1. Pd-doped Σ3 (111)[1-10] symmetric tilt grain boundary of fcc Cu, one solute atom per 0.66 nm²: r2SCAN meta-GGA (remark: not checked against measurements) solute energy at the most stable free-surface site on either side of the fracture, relative to substitutional solution in bulk Cu (negative = segregates) -0.18 eV